Relaxed structures from a DFT study of interstitial H in amorphous In-Sn oxide (In:Sn = 5:1)

They can include metastable forms and reference structures, such as a clean host or a free molecule. Learned potentials proposed many of the starting structures, and made any amorphous part.

A periodic cell (HIn50O95Sn10, charge -1), relaxed in HSE06:
156
Lattice="12.6684 0 0 0 12.6684 0 0 0 12.6684" pbc="T T T"
O 3.442 6.744 0.114
Sn 10.158 11.139 0.115
In 7.859 3.896 0.179
O 6.654 5.594 0.289
In 7.58 7.482 0.317
In 3.048 11.646 0.49
O 6.515 12.537 0.542
O 3.575 9.53 0.643
O 9.173 9.4 0.695
In 1.607 5.765 0.776
O 12.232 4.896 0.966
In 4.714 4.989 1.056
O 6.149 8.825 1.117
O 11.686 8.132 1.225
In 7.215 10.638 1.229
O 1.024 1.818 1.344
In 5.344 1.325 1.392
O 9.206 6.637 1.388
O 5.953 3.338 1.612
In 0.624 9.588 1.626
O 11.512 10.797 1.623
O 10.635 1.242 1.708
O 8.956 11.68 1.73
In 12.475 0.127 1.765
O 2.779 4.422 1.805
O 1.667 7.662 1.793
O 1.547 11.485 1.929
In 10.605 3.314 2.023
In 3.894 7.968 1.997
O 3.97 12.645 2.109
O 8.502 2.924 2.188
In 11.331 6.373 2.176
In 1.245 3.388 2.686
O 4.902 6.329 2.651
In 8.811 0.75 2.757
In 10.287 9.434 2.76
O 6.719 1.255 3.232
O 8.299 8.797 3.229
O 6.514 11.018 3.216
O 10.251 4.973 3.307
O 0.5 5.574 3.304
Sn 6.937 3.329 3.455
In 8.695 6.741 3.476
In 2.548 0.028 3.638
O 12.024 2.965 3.655
O 0.389 9.241 3.692
O 0.418 0.085 3.889
O 10.643 7.586 3.934
O 7.349 5.29 3.964
In 1.228 7.412 4.028
O 3.237 8.001 4.12
O 10.837 10.782 4.213
O 1.965 2.298 4.268
O 5.188 3.798 4.281
Sn 7.008 9.586 4.476
In 5.792 12.49 4.527
In 5.075 5.931 4.681
O 9.12 0.345 4.804
In 11.796 4.825 4.774
O 4.09 0.815 4.855
O 6.045 7.942 4.954
In 0.229 10.867 4.954
O 2.569 11.054 5.034
In 3.678 2.832 5.239
O 8.016 3.023 5.2
In 0.021 1.663 5.269
In 3.898 9.267 5.612
O 5.557 10.57 5.645
O 0.107 6.694 5.752
O 3.331 5.032 5.889
O 8.562 7.074 5.901
O 8.213 10.335 5.876
Sn 9.984 11.37 5.855
In 8.258 4.95 5.976
In 10.656 7.529 6.201
O 11.712 12.491 6.204
O 0.24 3.757 6.261
O 10.389 5.14 6.335
O 6.708 0.33 6.378
Sn 8.626 1.507 6.411
O 10.491 2.307 6.625
O 6.234 5.427 6.569
O 10.833 9.641 6.702
H 0.692 10.631 6.717
O 1.453 0.99 6.846
O 4.479 7.547 6.924
In 1.464 5.508 6.962
In 6.67 7.509 7.065
In 2.413 11.666 7.119
O 4.137 2.645 7.276
In 6.918 11.079 7.407
O 9.203 12.436 7.427
O 3.066 9.71 7.467
Sn 11.347 3.767 7.74
In 4.594 4.729 7.749
In 5.592 1.264 7.945
O 7.497 2.341 7.874
In 12.36 0.367 8.117
O 4.045 12.445 8.117
O 1.737 7.181 8.236
O 6.408 9.275 8.235
In 2.026 2.46 8.267
O 10.77 7.435 8.441
O 2.545 4.451 8.526
O 12.562 5.242 8.548
Sn 3.498 8.1 8.549
O 12.565 2.367 8.615
In 10.944 9.628 8.79
O 9.827 4.235 8.941
O 7.545 6.835 8.883
O 1.325 11.992 9.13
O 9.009 10.206 9.164
O 7.205 12.24 9.189
O 4.322 6.312 9.335
O 11.243 11.796 9.343
O 5.726 3.868 9.384
Sn 12.664 7.073 9.393
Sn 9.218 12.232 9.505
O 0.069 9.053 9.585
In 8.12 3.065 9.702
In 9.407 6.148 9.678
O 9.58 1.537 9.892
O 5.267 1.033 10.035
In 7.581 8.872 9.957
O 2.86 2.138 10.149
In 3.259 12.601 10.073
O 3.6 8.941 10.334
In 2.776 5.291 10.463
In 6.148 5.786 10.496
O 8.059 4.854 10.806
O 11.307 6.31 10.933
O 1.329 6.78 10.943
In 0.207 11.192 10.875
Sn 4.94 2.74 10.97
O 8.892 7.645 11.157
O 6.218 7.736 11.212
In 6.458 12.344 11.179
O 12.308 2.439 11.412
O 11.009 9.975 11.36
O 6.935 2.485 11.55
O 6.977 10.314 11.493
O 4.402 11.473 11.476
In 11.935 4.41 11.612
O 4.482 4.597 11.583
O 9.049 12.321 11.564
O 1.857 12.632 11.713
In 10.523 1.483 11.804
O 1.511 4.303 11.805
In 2.314 8.361 11.848
In 5.115 9.415 11.826
In 1.696 2.108 12.042
In 10.595 8.11 12.167
O 1.102 9.916 12.26
O 11.706 12.457 12.295
O 3.998 1.937 12.549
O 9.969 3.445 12.581

A periodic cell (HIn50O95Sn10, charge -1), relaxed in r2SCAN:
156
Lattice="12.6684 0 0 0 12.6684 0 0 0 12.6684" pbc="T T T"
Sn 10.123 11.143 0.066
In 7.859 3.872 0.172
O 3.507 6.798 0.197
O 6.713 5.644 0.254
In 7.623 7.54 0.38
In 3.121 11.799 0.492
O 3.563 9.648 0.623
O 6.455 12.572 0.571
O 9.136 9.361 0.699
In 1.666 5.807 1.008
O 12.075 4.747 1.086
In 4.788 5.058 1.107
O 11.685 8.104 1.188
O 6.095 8.842 1.17
In 7.167 10.674 1.206
O 1.115 1.752 1.319
In 5.361 1.395 1.466
O 9.18 6.617 1.472
In 12.444 0.139 1.649
O 10.635 1.249 1.603
O 6.057 3.389 1.595
In 0.608 9.631 1.564
O 11.47 10.791 1.591
O 8.93 11.695 1.646
O 1.696 7.776 1.756
O 2.885 4.385 1.894
O 1.554 11.542 1.885
In 10.634 3.32 1.997
In 4.008 8.092 1.986
O 8.553 2.872 2.202
In 11.244 6.357 2.153
O 4.026 0.003 2.283
In 1.308 3.323 2.648
In 8.846 0.726 2.737
O 4.868 6.373 2.717
In 10.24 9.347 2.707
O 0.59 5.652 3.175
O 6.603 11.057 3.23
O 6.73 1.259 3.264
O 8.257 8.703 3.298
O 10.229 4.943 3.361
Sn 7.029 3.327 3.496
In 2.406 0.063 3.624
O 12.099 2.988 3.61
In 8.691 6.636 3.633
O 0.212 9.253 3.607
O 0.211 0.179 3.78
O 7.204 5.29 3.897
In 1.224 7.512 3.967
O 10.643 7.55 3.957
O 3.182 8.208 4.01
O 2.029 2.187 4.21
O 10.614 10.739 4.171
O 5.21 3.579 4.283
Sn 6.996 9.597 4.505
In 5.714 12.51 4.475
In 11.897 4.849 4.688
In 5.182 5.745 4.667
In 0.024 10.943 4.746
O 9.194 0.318 4.768
O 2.124 11.098 5.037
O 5.984 7.96 5.052
O 3.923 0.559 5.18
O 8.177 3.107 5.208
In 12.612 1.676 5.279
In 3.658 2.751 5.313
O 5.417 10.58 5.552
O 0.177 6.707 5.668
In 3.997 9.018 5.671
O 3.392 4.98 5.796
Sn 9.893 11.263 5.91
O 8.563 6.939 5.975
O 8.072 10.328 6.026
O 0.341 3.77 6.212
In 10.687 7.46 6.193
O 11.792 12.154 6.247
O 6.735 0.37 6.297
Sn 8.656 1.484 6.329
O 10.571 5.176 6.273
In 8.397 4.821 6.443
O 10.655 2.246 6.465
O 6.283 5.361 6.618
O 1.445 0.953 6.747
O 10.847 9.56 6.685
In 2.856 11.897 6.808
In 1.528 5.536 6.855
O 4.425 7.374 7.027
In 6.672 7.468 7.1
O 4.196 2.658 7.322
O 3.074 9.739 7.375
O 9.296 12.519 7.403
In 6.516 11.115 7.452
Sn 11.397 3.747 7.661
O 7.54 2.414 7.775
In 4.601 4.788 7.791
In 5.687 1.316 7.968
O 4.564 12.077 8.007
In 12.535 0.235 8.089
O 1.656 7.255 8.101
O 6.292 9.235 8.28
In 2.044 2.518 8.369
O 9.51 4.325 8.444
O 2.529 4.54 8.407
O 10.753 7.392 8.438
O 12.573 2.304 8.571
O 12.533 5.161 8.605
Sn 3.422 8.114 8.59
H 2.781 0.943 8.765
In 10.888 9.601 8.801
O 7.514 6.831 8.924
O 8.961 10.254 9.121
O 1.358 11.686 9.056
O 7.196 12.389 9.171
O 11.251 11.796 9.313
O 5.776 3.887 9.421
Sn 0.009 7.038 9.361
Sn 9.225 12.292 9.442
O 4.265 6.322 9.454
O 0.009 9.019 9.607
In 8.054 3.071 9.673
In 9.398 6.136 9.664
O 9.61 1.627 9.82
In 3.29 12.28 9.928
O 5.067 1.059 10.005
In 7.571 8.914 9.969
O 3.534 9.072 10.322
O 2.869 2.896 10.379
In 2.756 5.134 10.529
In 6.144 5.82 10.578
O 8.123 4.826 10.804
O 1.42 6.787 10.811
In 0.202 11.114 10.804
O 11.301 6.286 10.928
Sn 4.889 2.763 11.013
O 8.892 7.651 11.141
In 6.488 12.488 11.188
O 6.227 7.803 11.25
O 10.931 9.974 11.3
O 12.363 2.457 11.388
O 6.918 2.392 11.522
O 7 10.396 11.521
O 4.466 11.504 11.465
O 9.047 12.39 11.514
O 1.937 0.005 11.598
In 11.953 4.426 11.697
O 4.566 4.634 11.688
In 10.546 1.496 11.753
In 5.107 9.471 11.81
In 2.331 8.321 11.882
In 1.743 2.144 12.041
O 1.436 4.459 12.062
In 10.631 8.094 12.108
O 1.043 9.855 12.211
O 11.724 12.43 12.221
O 9.942 3.427 12.512
O 4.002 1.865 12.614

A periodic cell (HIn50O95Sn10, charge -1), relaxed in HSE06:
156
Lattice="12.6684 0 0 0 12.6684 0 0 0 12.6684" pbc="T T T"
Sn 10.108 11.184 0.094
In 7.862 3.846 0.164
O 3.505 6.795 0.223
O 6.742 5.617 0.274
In 7.614 7.525 0.375
In 3.098 11.757 0.477
O 6.385 12.528 0.525
O 3.59 9.632 0.618
O 9.124 9.408 0.716
In 1.682 5.821 1.049
O 12.022 4.756 1.079
In 4.807 5.048 1.109
O 11.658 8.124 1.184
O 6.114 8.834 1.161
In 7.157 10.676 1.208
O 1.101 1.775 1.306
In 5.364 1.379 1.444
O 9.173 6.666 1.494
O 6.06 3.37 1.61
In 0.574 9.649 1.55
O 11.45 10.82 1.608
O 8.882 11.764 1.62
In 12.448 0.161 1.664
O 10.668 1.261 1.731
O 1.689 7.816 1.717
O 2.893 4.401 1.925
O 1.531 11.547 1.882
In 10.645 3.326 2.005
In 4.011 8.082 1.987
In 11.235 6.373 2.142
O 3.984 0.022 2.218
O 8.563 2.875 2.226
In 1.352 3.297 2.648
O 4.867 6.364 2.725
In 10.229 9.348 2.714
In 8.881 0.741 2.779
O 0.574 5.728 3.123
O 6.574 11.027 3.234
O 6.734 1.246 3.253
O 8.265 8.703 3.335
O 10.248 4.953 3.353
Sn 7.038 3.312 3.498
In 2.425 0.056 3.606
O 12.161 3.038 3.613
In 8.695 6.636 3.63
O 0.214 9.283 3.599
O 0.234 0.215 3.798
O 7.229 5.272 3.911
In 1.218 7.552 3.953
O 10.642 7.551 3.962
O 3.178 8.227 4.002
O 2.072 2.183 4.216
O 10.607 10.737 4.176
O 5.233 3.575 4.293
Sn 6.993 9.591 4.518
In 5.765 12.505 4.494
In 11.924 4.885 4.667
In 5.206 5.724 4.667
In 0.022 10.978 4.721
O 9.175 0.307 4.798
O 2.119 11.122 5.016
O 3.958 0.549 5.142
O 5.991 7.959 5.066
O 8.154 3.086 5.236
In 0.003 1.722 5.278
In 3.694 2.741 5.316
O 0.213 6.694 5.645
O 5.412 10.57 5.56
In 4.009 8.997 5.675
O 3.416 4.975 5.809
Sn 9.89 11.251 5.915
O 8.56 6.921 5.979
O 8.062 10.35 6.014
O 0.342 3.78 6.201
O 10.584 5.174 6.246
In 10.668 7.441 6.191
O 6.734 0.36 6.317
O 11.79 12.09 6.27
Sn 8.666 1.474 6.357
In 8.403 4.82 6.417
O 10.658 2.244 6.455
O 6.282 5.361 6.626
O 1.45 0.928 6.749
O 10.793 9.526 6.684
In 2.904 11.908 6.749
In 1.537 5.53 6.852
O 4.428 7.393 7.042
In 6.669 7.455 7.11
O 4.204 2.644 7.318
O 3.07 9.733 7.363
O 9.296 12.502 7.412
In 6.503 11.109 7.45
Sn 11.394 3.749 7.634
O 7.539 2.367 7.805
In 4.595 4.77 7.79
In 5.681 1.307 7.979
O 4.549 12.087 8.002
In 12.539 0.208 8.08
O 1.636 7.249 8.095
O 6.336 9.232 8.265
In 2.02 2.52 8.391
O 9.506 4.327 8.411
O 2.519 4.526 8.399
O 10.751 7.369 8.429
O 12.565 2.288 8.529
O 12.518 5.153 8.59
Sn 3.392 8.101 8.583
H 2.78 0.954 8.751
In 10.887 9.588 8.772
O 7.52 6.835 8.931
O 1.317 11.699 9.133
O 8.986 10.229 9.166
O 7.191 12.348 9.175
O 11.239 11.786 9.307
O 5.768 3.89 9.417
O 4.255 6.301 9.431
Sn 12.664 7.017 9.36
Sn 9.217 12.268 9.448
O 12.623 8.985 9.636
In 8.061 3.069 9.67
In 9.398 6.133 9.658
O 9.597 1.61 9.8
In 3.245 12.303 9.932
O 5.062 1.065 10.011
In 7.57 8.9 9.97
O 3.534 8.999 10.329
O 2.869 2.92 10.388
In 2.765 5.141 10.538
In 6.147 5.809 10.556
O 8.131 4.823 10.783
O 1.427 6.789 10.79
In 0.157 11.11 10.828
O 11.3 6.284 10.926
Sn 4.899 2.779 11.009
O 8.897 7.65 11.152
In 6.425 12.428 11.154
O 6.232 7.774 11.251
O 12.382 2.498 11.364
O 10.951 10.012 11.365
O 4.42 11.461 11.416
O 6.913 2.425 11.511
O 6.968 10.368 11.498
O 9.06 12.388 11.501
O 1.961 0.05 11.63
In 10.573 1.514 11.681
In 11.978 4.449 11.711
O 4.584 4.653 11.683
In 5.1 9.438 11.797
In 2.317 8.31 11.899
In 1.762 2.162 12.049
O 1.446 4.495 12.095
In 10.615 8.129 12.107
O 1.084 9.893 12.214
O 11.707 12.475 12.247
O 9.926 3.37 12.518
O 4.022 1.934 12.616

A periodic cell (HIn50O95Sn10, charge -1), relaxed in r2SCAN:
156
Lattice="12.6684 0 0 0 12.6684 0 0 0 12.6684" pbc="T T T"
H 1.507 12.405 0.034
Sn 10.028 11.21 0.186
In 7.887 3.902 0.256
O 6.704 5.585 0.332
O 3.974 7.02 0.275
In 7.745 7.465 0.33
In 1.978 6.254 0.408
O 5.978 12.239 0.393
In 3.72 11.865 0.473
O 9.221 9.39 0.716
O 3.783 9.814 0.946
O 11.794 8.075 1.146
In 7.088 10.543 1.144
O 11.999 4.534 1.203
In 4.771 5.162 1.198
O 6.236 8.638 1.246
In 5.636 1.47 1.263
O 1.104 1.856 1.428
In 0.897 9.66 1.356
O 9.219 6.548 1.486
O 1.666 11.777 1.48
O 8.689 11.852 1.526
O 2.727 4.742 1.583
O 11.548 10.839 1.592
In 12.363 0.209 1.792
O 5.723 3.443 1.929
O 1.841 7.741 1.868
O 10.588 1.243 2.097
In 11.295 6.32 2.12
O 8.39 2.987 2.172
In 10.49 3.311 2.19
In 4.01 8.118 2.222
O 4.26 0.15 2.342
In 1.108 3.802 2.434
In 10.482 9.325 2.725
In 8.77 0.684 2.884
O 4.875 6.368 2.907
In 2.439 0.797 3.009
O 6.75 1.242 3.222
O 6.579 11.008 3.173
O 0.428 5.726 3.281
O 8.426 8.817 3.304
O 10.161 5.015 3.449
O 0.427 9.407 3.416
Sn 6.908 3.34 3.581
In 8.714 6.751 3.607
O 12.065 3.083 3.67
O 0.529 0.234 3.793
O 2.208 2.706 3.803
In 1.187 7.551 3.964
O 10.787 7.573 3.951
O 7.316 5.292 4.097
O 10.834 10.69 4.249
O 3.166 8.173 4.25
In 5.566 12.482 4.288
Sn 7.01 9.569 4.458
O 5.326 3.638 4.741
In 0.257 10.991 4.709
O 9.252 0.19 4.831
In 11.799 4.947 4.78
O 3.824 0.713 4.911
In 5.143 5.869 4.861
O 6.185 7.883 5.047
O 8.28 2.977 5.097
In 12.579 1.795 5.207
In 3.504 2.862 5.352
O 5.364 10.537 5.468
O 2.168 10.834 5.523
O 0.166 6.795 5.778
O 3.376 5.009 5.941
O 8.679 7.039 5.907
In 3.69 9.293 5.881
Sn 9.975 11.195 5.928
In 8.323 4.888 6.049
O 8.114 10.291 5.985
O 11.941 12.261 6.144
O 6.719 0.335 6.188
O 0.237 3.877 6.22
Sn 8.668 1.407 6.319
O 1.69 1.605 6.344
In 10.742 7.505 6.261
O 10.43 5.091 6.404
O 10.671 2.151 6.528
In 2.851 12.478 6.538
O 6.333 5.407 6.746
O 10.967 9.615 6.848
In 1.503 5.514 6.931
O 4.419 7.482 6.939
In 6.757 7.518 7.094
In 6.466 11.053 7.29
O 4.173 2.501 7.383
O 9.381 12.447 7.423
O 7.553 2.395 7.695
Sn 11.381 3.696 7.7
In 4.678 4.59 7.808
O 4.519 12.103 7.822
In 5.749 1.233 7.933
O 3.196 9.699 7.891
In 12.399 0.33 7.982
O 1.643 7.175 8.317
O 6.319 9.23 8.276
In 2.084 2.323 8.389
O 2.567 4.393 8.408
O 10.899 7.331 8.447
O 1.842 0.116 8.494
O 12.595 2.271 8.559
O 12.651 5.003 8.623
Sn 3.528 7.88 8.678
O 9.803 4.193 8.86
O 7.708 6.897 8.865
In 11.063 9.526 8.953
O 7.161 12.107 9.042
O 9.117 10.115 9.263
O 11.303 11.849 9.311
O 4.353 6.128 9.404
In 3.134 11.23 9.367
Sn 9.148 12.147 9.433
In 8.064 3.135 9.541
O 5.853 3.76 9.515
Sn 12.657 6.731 9.522
O 9.405 1.519 9.745
In 9.438 6.1 9.722
O 1.243 10.504 9.915
O 5.391 1.07 9.986
In 7.568 8.83 9.963
O 2.883 2.639 10.34
O 12.29 8.493 10.333
In 2.729 4.947 10.421
O 3.505 8.781 10.455
In 6.085 5.629 10.714
O 8.073 4.75 10.855
O 11.284 6.059 10.998
O 1.546 6.752 10.997
In 12.613 11.65 10.994
In 6.197 12.057 10.962
Sn 4.849 2.594 11.09
O 4.191 11.321 11.136
O 6.336 7.594 11.208
O 9.033 7.664 11.178
O 12.281 2.323 11.34
In 1.576 8.992 11.346
O 11.065 10.238 11.45
O 6.786 10.124 11.54
O 8.954 12.299 11.467
In 10.344 1.534 11.605
O 4.441 4.503 11.713
O 1.6 0.057 11.754
In 11.862 4.255 11.803
O 1.354 4.362 11.926
In 10.809 8.219 12.024
In 4.909 8.873 12.046
In 1.686 2.187 12.08
O 6.644 2.383 12.129
O 11.474 0.014 12.464
O 3.886 1.596 12.633
O 9.905 3.318 12.576

A periodic cell (HIn50O95Sn10, charge -1), relaxed in HSE06:
156
Lattice="12.6684 0 0 0 12.6684 0 0 0 12.6684" pbc="T T T"
H 1.515 12.417 0.001
In 7.889 3.861 0.248
Sn 10.034 11.238 0.21
O 6.709 5.541 0.343
O 3.994 6.996 0.304
In 7.756 7.417 0.321
In 1.995 6.265 0.395
O 5.964 12.219 0.372
In 3.727 11.814 0.49
O 9.237 9.428 0.733
O 3.854 9.78 0.957
O 11.776 8.077 1.149
In 7.088 10.538 1.135
In 5.616 1.458 1.25
O 11.987 4.536 1.213
In 4.771 5.142 1.227
O 6.299 8.619 1.212
In 0.864 9.662 1.346
O 1.102 1.871 1.419
O 1.679 11.777 1.439
O 9.224 6.57 1.51
O 8.666 11.878 1.518
O 2.715 4.759 1.568
O 11.542 10.867 1.621
In 12.374 0.228 1.791
O 1.831 7.743 1.856
O 5.704 3.42 1.953
In 11.295 6.326 2.125
O 10.607 1.251 2.176
O 8.395 2.991 2.182
In 10.498 3.309 2.209
In 3.968 8.1 2.244
O 4.253 0.146 2.325
In 1.118 3.814 2.436
In 10.468 9.338 2.733
In 8.773 0.686 2.892
O 4.849 6.366 2.928
In 2.451 0.827 2.979
O 6.753 1.232 3.214
O 6.549 10.975 3.171
O 0.427 5.74 3.28
O 8.433 8.823 3.335
O 0.452 9.431 3.411
O 10.182 5.016 3.45
Sn 6.909 3.329 3.58
In 8.727 6.759 3.611
O 2.291 2.735 3.747
O 12.101 3.091 3.683
O 0.561 0.247 3.783
O 10.798 7.585 3.94
In 1.171 7.569 3.959
O 7.333 5.284 4.083
O 3.136 8.206 4.263
O 10.848 10.679 4.274
In 5.578 12.473 4.285
Sn 7.005 9.564 4.469
O 5.341 3.648 4.744
In 0.266 11.013 4.699
O 9.234 0.184 4.841
In 11.815 4.953 4.777
O 3.845 0.714 4.894
In 5.171 5.854 4.865
O 8.253 2.972 5.116
O 6.2 7.877 5.06
In 12.569 1.791 5.22
In 3.519 2.871 5.342
O 5.358 10.525 5.476
O 2.146 10.839 5.57
O 0.173 6.799 5.774
O 8.701 7.031 5.884
In 3.676 9.299 5.908
Sn 9.966 11.197 5.929
In 8.334 4.897 6.021
O 3.392 5.015 5.959
O 8.107 10.311 5.973
O 11.949 12.292 6.134
O 6.713 0.324 6.193
O 0.234 3.891 6.221
Sn 8.665 1.402 6.325
O 1.716 1.641 6.307
In 10.748 7.502 6.26
O 10.433 5.087 6.385
O 10.654 2.168 6.515
In 2.853 12.505 6.511
O 6.347 5.413 6.753
In 1.501 5.516 6.939
O 10.94 9.619 6.856
O 4.42 7.508 6.969
In 6.763 7.519 7.097
In 6.457 11.055 7.289
O 4.18 2.512 7.373
O 9.387 12.443 7.429
O 7.547 2.357 7.704
Sn 11.377 3.707 7.684
In 4.675 4.596 7.811
O 4.5 12.116 7.815
In 5.735 1.232 7.922
O 3.197 9.691 7.924
In 12.388 0.314 7.991
O 1.644 7.165 8.333
O 6.355 9.235 8.259
In 2.072 2.33 8.367
O 2.557 4.388 8.407
O 10.921 7.332 8.436
O 1.826 0.127 8.45
O 12.589 2.264 8.509
O 12.64 5.016 8.607
Sn 3.519 7.874 8.701
O 9.796 4.2 8.835
O 7.793 6.955 8.827
In 11.055 9.508 8.943
O 7.16 12.069 9.053
O 9.139 10.111 9.316
In 3.093 11.253 9.347
O 11.3 11.851 9.321
O 4.339 6.115 9.407
Sn 9.137 12.139 9.443
In 8.067 3.14 9.514
O 5.844 3.765 9.517
Sn 12.652 6.729 9.529
In 9.444 6.094 9.729
O 9.378 1.512 9.752
O 1.23 10.512 9.928
O 5.438 1.088 9.979
In 7.572 8.821 9.959
O 2.88 2.626 10.321
O 12.27 8.49 10.335
In 2.721 4.931 10.413
O 3.513 8.748 10.488
O 8.065 4.734 10.839
In 6.059 5.582 10.75
In 6.135 12.024 10.937
O 11.286 6.034 10.979
O 1.538 6.747 11.002
In 12.593 11.649 11.008
Sn 4.836 2.58 11.085
O 4.123 11.38 11.118
O 6.356 7.541 11.187
O 9.044 7.651 11.204
O 12.272 2.346 11.316
In 1.576 9.001 11.342
O 6.733 10.1 11.505
O 11.09 10.256 11.501
O 8.993 12.296 11.466
In 10.355 1.54 11.577
O 1.546 0.087 11.73
O 4.425 4.485 11.714
In 11.866 4.259 11.823
O 1.355 4.356 11.914
In 10.799 8.254 12.037
In 1.679 2.191 12.066
In 4.937 8.8 12.065
O 6.61 2.386 12.154
O 11.464 0.042 12.488
O 3.876 1.605 12.62
O 9.902 3.293 12.587

A periodic cell (In50O95Sn10), relaxed in r2SCAN:
155
Lattice="12.6684 0 0 0 12.6684 0 0 0 12.6684" pbc="T T T"
O 11.502 12.271 0.107
In 8.046 7.361 0.173
Sn 9.925 10.848 0.229
In 7.815 3.847 0.322
O 3.932 7.208 0.306
In 2.893 11.818 0.335
O 6.474 12.528 0.435
In 1.891 6.44 0.479
O 8.432 9.429 0.471
O 0.007 7.447 0.643
O 7.072 5.698 0.912
O 9.924 7.066 1.029
In 4.854 5.237 1.143
O 12.084 4.483 1.261
O 5.131 9.568 1.314
In 6.948 10.683 1.268
In 5.403 1.352 1.382
O 11.26 9.772 1.417
O 1.229 1.838 1.456
O 2.758 4.917 1.555
O 5.914 3.401 1.702
In 0.694 9.544 1.692
In 12.437 0.38 1.845
O 10.551 1.257 1.882
O 9.009 11.464 1.951
O 1.373 11.617 1.955
O 3.972 12.598 1.995
In 11.529 6.397 2.121
O 2.024 7.956 2.102
In 10.517 3.347 2.188
O 8.463 2.872 2.293
In 1.196 3.811 2.402
In 4.071 8.111 2.365
In 8.79 0.626 2.891
O 5.006 6.376 2.884
In 2.446 0.715 3.136
In 10.194 9.467 3.111
O 6.69 1.218 3.24
O 8.243 8.691 3.217
O 10.182 5.166 3.304
O 0.507 5.758 3.349
O 6.674 11.08 3.327
Sn 6.931 3.333 3.555
O 2.355 2.721 3.699
O 12.051 3.075 3.694
In 8.733 6.73 3.81
O 0.341 9.303 3.769
O 0.458 0.355 3.931
O 10.69 7.64 4.078
O 7.379 5.252 4.164
In 1.322 7.525 4.162
O 10.919 10.911 4.327
O 3.311 8.082 4.435
O 5.266 3.702 4.543
Sn 7.04 9.586 4.569
In 5.775 12.514 4.557
O 3.936 0.704 4.807
In 11.773 4.929 4.774
In 0.352 11.077 4.812
O 9.257 0.246 4.899
In 5.147 5.9 4.863
O 6.282 7.85 5.04
O 8.143 2.95 5.214
In 3.529 2.887 5.327
In 12.555 1.821 5.359
O 2.323 10.977 5.468
O 5.489 10.553 5.614
O 0.14 6.74 5.833
O 3.384 5.024 5.92
In 3.748 9.408 5.929
O 8.239 10.315 6.004
O 8.687 7.017 6.052
Sn 10.085 11.289 6.076
O 0.214 3.846 6.219
In 8.295 4.82 6.184
O 1.83 1.696 6.303
In 10.771 7.533 6.345
O 6.799 0.349 6.359
Sn 8.691 1.436 6.427
O 10.413 5.041 6.394
O 12.05 12.262 6.359
O 10.651 2.181 6.52
In 3.001 12.589 6.564
O 6.305 5.389 6.736
In 1.502 5.455 6.922
O 4.523 7.535 6.893
O 10.972 9.636 6.964
In 6.768 7.5 7.122
O 4.257 2.459 7.33
In 6.632 11.085 7.464
O 9.414 12.493 7.552
Sn 11.362 3.645 7.737
In 4.67 4.546 7.779
O 7.668 2.375 7.907
O 3.184 9.722 7.908
O 4.621 12.086 7.873
In 5.825 1.28 8.118
In 12.558 0.157 8.284
O 1.659 7.171 8.269
O 6.424 9.218 8.3
In 2.123 2.37 8.398
O 2.599 4.424 8.405
O 2.009 0.192 8.484
O 12.634 2.203 8.539
O 10.89 7.289 8.474
O 0.014 4.931 8.579
Sn 3.561 7.856 8.569
O 9.771 4.153 8.879
O 7.564 6.792 8.958
In 10.994 9.532 9.113
O 7.195 12.275 9.205
O 4.38 6.145 9.337
O 9.051 10.209 9.269
O 5.837 3.744 9.431
In 3.202 11.313 9.423
Sn 0.006 6.638 9.478
O 11.329 11.786 9.552
Sn 9.206 12.216 9.604
In 9.449 6.07 9.697
In 8.148 3.036 9.846
O 1.227 10.601 9.767
O 9.572 1.495 10.044
In 7.596 8.87 10.045
O 5.099 1.001 10.061
O 2.959 2.767 10.334
O 12.388 8.42 10.255
O 3.665 8.773 10.329
In 6.205 5.731 10.409
In 2.81 4.965 10.482
O 11.341 5.939 10.931
O 1.642 6.731 10.93
In 1.677 8.873 10.872
O 8.086 4.876 10.957
O 9.211 7.737 11
Sn 4.939 2.706 11.068
In 6.086 12.148 11.091
O 6.555 10.162 11.348
In 0.084 11.457 11.299
O 6.442 7.542 11.423
O 4.086 11.224 11.37
O 11.011 9.972 11.455
O 12.228 2.17 11.614
O 1.64 0.143 11.677
O 6.919 2.466 11.665
O 4.683 4.681 11.702
O 9.037 12.205 11.675
In 11.865 4.163 11.863
O 1.352 4.334 11.897
In 10.352 1.337 12.038
In 4.921 8.917 11.977
In 1.732 2.184 12.058
In 11.057 7.931 12.067
O 1.507 10.066 12.513
O 3.967 1.91 12.641
O 9.868 3.335 12.648
